When Ge–Si bond oxidation by aqueous H₂O₂/HCl in the Ge(SiH₃)₃-SiH₃ cluster model of SiGe (3 further explicit waters, etchant at 1 mol/L, its parts already together, one-step oxidation) is calculated with ωB97M-V/SMD//B3LYP-D4 (remark: this method missed its lab check; ωB97M-V's barriers for Ge and SiGe are far above those from measured etch rates), the gas-phase electronic part of the Gibbs energy barrier at 25 °C is 63.9 kJ/mol, the continuum solvation part of the Gibbs energy barrier at 25 °C is 20.0 kJ/mol, the zero-point part of the Gibbs energy barrier at 25 °C is -1.2 kJ/mol, the thermal enthalpy part of the Gibbs energy barrier at 25 °C is 0.7 kJ/mol and the entropic (-TΔS) part of the Gibbs energy barrier at 25 °C is 53.7 kJ/mol.

We ran optB88-vdW//rev-vdW-DF2 on CH₃ on N(CH₃)₂-covered, Si-terminated NbSi₂(101̄2) (N(CH₃)₂ coverage 3.9 nm⁻²) (1.53 nm² cell) (remark: the same calculation in rev-vdW-DF2 missed its lab check on clean surfaces) and found that its adsorption energy (negative if bound) is -2.14 eV and its change in adsorption energy from the clean surface (positive if weaker) is 0.34 eV.

When interstitial Co in monoclinic ZrO2 (space group P21/c) (in the lowest form on its migration path) is calculated with DFT (PBEsol) (remark: a rival form or path lies close; not checked against measurements), the relaxation volume (charge +3, Fermi level at the valence band top) is 4.8 Å³ and the relaxation volume (charge +3, Fermi level at the conduction band bottom) is 7.7 Å³.

When the elementary step Mo(CH₂CHCHCH₂)₃* + * → Mo(CH₂CHCHCH₂)₂(CH₂CHCHCH)* + H* on Mo(110) is calculated with harmonic transition-state theory on RPBE//rev-vdW-DF2, the log10 of the forward rate constant in s⁻¹ (200 °C) is 11.7, the log10 of the forward rate constant in s⁻¹ (300 °C) is 11.9, the log10 of the forward rate constant in s⁻¹ (400 °C) is 12.1, the log10 of the backward rate constant in s⁻¹ (300 °C, per site at unit coverages) is 3.4 and the log10 of the reaction probability per collision from the gas (300 °C) is 0.0.

When the gas-phase addition reaction of WO₂Cl₂ with HBr giving WO(OH)BrCl₂ is calculated with transition-state theory with Eckart tunneling on r²SCAN-D4//ωB97X-D3(BJ) (remark: not checked against measurements; part of the path wasn't followed, so the barrier may be higher; may be far slower at low pressure), the log10 of the rate constant in cm³ molecule⁻¹ s⁻¹ (100 °C, high-pressure limit) is -16.5, the log10 of the rate constant in cm³ molecule⁻¹ s⁻¹ (200 °C, high-pressure limit) is -15.9, the log10 of the rate constant in cm³ molecule⁻¹ s⁻¹ (300 °C, high-pressure limit) is -15.5 and the log10 of the rate constant in cm³ molecule⁻¹ s⁻¹ (400 °C, high-pressure limit) is -15.1.

When the Sn–Sr complex (Sn_Hf–Sr_Hf) in m-hafnium(IV) oxide (charge -1, spin 1/2, about C1 symmetry, nucleus: Sr with 7 O at 2.27 to 2.52 Å, part of the defect, 4.45 Å from the atom with the most spin) is calculated with r²SCAN on HSE06 geometries (remark: this charge is never the stable one; the isotropic part lacks core polarization), the isotropic ⁸⁷Sr hyperfine coupling a is -16.2 MHz and the axial ⁸⁷Sr hyperfine coupling b (A∥ = a + 2b) is -3.72 MHz.

We ran G0W0@r²SCAN + r²SCAN relaxation energies on Se on F's site in CaF2 (space group Fm-3m) (remark: an unsure finite-size correction; the carriers may be the host's own; a charge may not be stable; the host's gap may be too narrow; not converged with the cell's size; not checked against measurements) and found that its transition level above valence band (+5/+3) is 2.45 eV.

When titanium(IV) oxide (TiO₂) (space group I4₁/amd) (anatase structure, in tension along [100], other stresses relaxed) is calculated with DFT (PBEsol), the true tensile stress (at 1% tensile strain) is 2.31 GPa and the true tensile stress (at 2.5% tensile strain) is 5.76 GPa.

When monoclinic (P21/c) HfO2 with Mg on 6.25% of the cation sites and Mo on 6.25% of the cation sites (stress-free, one quasi-random Hf28Mg2Mo2O64 cell) is calculated with DFT (PBEsol), the mean static permittivity (at fixed strain) is 20.2, the lowest principal static permittivity (at fixed strain) is 16.2, the middle principal static permittivity (at fixed strain) is 21.2 and the highest principal static permittivity (at fixed strain) is 23.1.

When the reaction SiCl2CH3* → SiClCH3* + Cl* on Co/Si-terminated CoSi2(110) is calculated with optB88-vdW//rev-vdW-DF2 (remark: not checked against measurements), the reaction energy (each species adsorbed separately) is 0.02 eV.

When an H atom (of a hydroxyl; nearest O at 0.977 and 1.99 Å; its O has In at 2.13 Å (which has 5 O), In at 2.14 Å (6 O)) at interstitial H (charge +1; as a hydroxyl; nearest metals In at 2.6 Å, In at 2.8 Å, In at 2.8 Å, Ga at 3.3 Å and In at 3.6 Å) in non-crystalline In-Ga oxide of metal composition In:Ga = 2:1 is calculated with DFT (r2SCAN) (remark: such values missed their lab check, which had only other elements; a learned potential made the glass), the quadrupole coupling C_Q of ²H is 0.259 MHz and the field-gradient asymmetry η is 0.07.

We ran DFT (r2SCAN) on Be at the Σ5 (310)[001] symmetric tilt grain boundary in fcc Cu (one solute atom per 0.81 nm²) (remark: not checked against measurements) and found that its free-surface segregation energy from a substitutional site in bulk Cu (negative if bound) (solute at its most stable site on either fracture surface) is -0.05 eV.